We ran r2SCAN+rVV10 on MoCl₅/AlN(10-10), clean surface (coverage 1.08 per nm², intact) (remark: partly dissociated, with a bond stretched by over 18%; at best metastable, as a reacted form is lower in r2SCAN+rVV10) and found that its deformation energy of the surface is 2.15 eV, its energy cost of distorting the adsorbate from its free geometry to its adsorbed geometry is 4.75 eV, its adsorbate-slab interaction energy, excluding deformation energies is -12.96 eV, its ΔE_c,nl on adsorption (nonlocal dispersion term) is -0.68 eV, its adsorption-induced change in zero-point energy is 0.04 eV and its maximum adsorbate vibrational wavenumber (harmonic approximation) is 474 cm-1.
When a Ga atom (with a share of the trapped electrons; neighbours O at 1.84 and 1.84 Å; H at 1.79 Å; nearest metal Ga at 2.31 Å; 1.44 Å from the defect) at an O vacancy holding one H (charge -1; as H on metal; the missing O was bonded to 2 Ga and 1 Zn; nearest metals Ga at 1.4 Å, Ga at 2.0 Å, Zn at 2.0 Å, Ga at 3.3 Å and Ga at 3.5 Å) in amorphous gallium-zinc oxide (1:1 Ga:Zn) is calculated with r2SCAN (remark: not checked against measurements; a learned potential made the glass; metals trap two of the electrons; includes a lasting rearrangement of the glass; without the cell's charged background, about 0.2 eV higher per unit of positive charge; with the core hole its sign may differ), the Ga 1s binding energy shift in the initial-state approximation, relative to the Ga mean in the pristine film is -0.03 eV and the change in the atom's initial-state Ga 1s binding energy on introducing the defect is 0.32 eV.
We ran HSE06 on a vacancy–Ta defect pair (V_O–Ta_Hf) in Hf1 O4 Zr1 (Pc, monoclinic) (polar orthorhombic phase, Hf and Zr in alternate (001) planes, charge 0, spin 1/2, on the O site with 2 Hf and 2 Zr at a mean 2.19 Å, about C1 symmetry, nucleus: O with 2 Zr at 2.02 to 2.18 Å and 1 Hf at 2.08 Å, 3.5 Å from the atom with the most spin) and found that its p contribution to the site's PAW-sphere spin magnetisation is 0.011 electrons.
We ran HISS on W on Ga's site near the interface of amorphous Al2O3 on β-Ga2O3(-201) (2.3 Å into the β-Ga2O3 from interface 1) (remark: one site in one model) and found that its E(+3/+2) − E_V(β-Ga₂O₃) is 2.92 eV, its E(+2/+1) − E_V(β-Ga₂O₃) is 3.80 eV and its E(+1/0) − E_V(β-Ga₂O₃) is 4.65 eV.
We ran PBEsol on r2SCAN geometries on an extra Ge atom in amorphous sp²-bonded BN (charge 0, mean over cells' lowest sites) (remark: not checked against measurements; the glass is a bond-switching model; the guest binds to a flaw of the glass in some cells; the glass settled further in some cells) and found that its incorporation energy with respect to bulk Ge is -0.64 eV and its solution energy relative to an isolated Ge atom is -4.79 eV.
We ran PBEsol on Ni (Fm-3m, cubic) (in shear on (111) along [1-10], other stresses relaxed) and found that its E_strain at shear strain γ = 15.8% is 51.2 meV/atom and its E_strain at shear strain γ = 17.5% is 59.0 meV/atom.
We ran r2SCAN+rVV10 on Ta(NtBu)(NEt2)3 adsorbed on Si(111), with one CH3 on each top Si atom (coverage 0.65 per nm², intact) and found that its deformation energy of the surface is 0.01 eV, its energy cost of distorting the adsorbate from its free geometry to its adsorbed geometry is 0.03 eV, its adsorbate-slab interaction energy, excluding deformation energies is -0.82 eV and its ΔE_c,nl on adsorption (nonlocal dispersion term) is -0.66 eV.
We ran HSE06 on As-site Ga near the Al₂O₃/GaAs(001) interface with arsenic-terminated GaAs (3.4 Å into the GaAs from interface 2, the lower As-terminated (001) face of GaAs against Al2O3, at a site bonded to 4 Ga) (remark: one site in one model; not converged with the cell's size; this method missed its lab check) and found that its 0/-1 trap level above the GaAs valence band edge is 0.51 eV, its depth of the (0/-1) level below the GaAs conduction band minimum is 0.74 eV, its E_t − E_v (0/-1), a-Al₂O₃ is 4.17 eV and its E_CBM(a-Al₂O₃) − ε(0/-1) is 1.27 eV.
When an ordered monolayer of the carboxylic acid C7H6O2 (R-COOH → RCOO* + H*, R = phenyl, H* on a surface anion) on bare wurtzite ZnO(10-10) (2.98 molecules per nm², 1 per cell) is calculated with rev-vdW-DF2 (remark: not checked against measurements), the per-molecule reaction energy ΔE_r (from the uncoated surface and gaseous reactant, ΔE_r < 0 favorable) is -2.62 eV and the SAM formation energy per area vs the unfunctionalized surface and gas-phase precursor (favorable when negative) is -7.8 eV/nm².
When the band of the bend of OH bonded to two Hf (the higher in wavenumber of 2 such; 2 modes per cell) at the reacting site before the step O-H* + MoF6 → O-MoF5* + HF on hydroxylated (-111) face of monoclinic-phase HfO₂ with singly coordinated OH at 2.3 nm⁻² and bridging OH at 2.3 nm⁻² (1.3 nm² cell) is calculated with PBEsol (remark: not checked against measurements; other bonds also changed, which the equation doesn't show; rough, from few k-points), the in-plane infrared intensity I_x + I_y per cell is 210 km/mol.
When a Ga atom (bonded to 3 O at 1.86 to 1.98 Å and 1 Zn at 2.39 Å; 1.4 Å from the defect's centre; 0.6 Å into the amorphous InGa3Zn2O8 from the interface) at an O vacancy (charge 0; 0.2 Å into the amorphous InGa3Zn2O8 from the interface) in a stack of amorphous Al2O3 on amorphous InGa3Zn2O8 is calculated with PBEsol ΔSCF on HSE06 geometries (remark: atoms' shifts narrowly missed their lab check; one small model of the interface), the ΔE_B(Ga 2p) relative to the same atom in the defect-free system is -0.71 eV, the initial-state contribution to the Ga 2p core-level shift relative to the same atom without the defect is -0.21 eV and the final-state contribution to the Ga 2p core-level shift relative to the same atom without the defect is -0.50 eV.
When Ti(HCl)Cp(NH)Cl2 adsorbed on N/Ti-terminated TiN(100) is calculated with rev-vdW-DF2 (remark: a bond is so stretched that an adsorbate may be little more than its pieces; some starts fell apart, so it may be short-lived), the r(Ti–C) within the adsorbate is 2.54 Å, the r(Ti–H) within the adsorbate is 2.04 Å, the r(Cl–H) within the adsorbate is 1.31 Å, the maximum Ti-Cl bond length within the adsorbate is 2.51 Å and the r(Ti–N) within the adsorbate is 1.84 Å.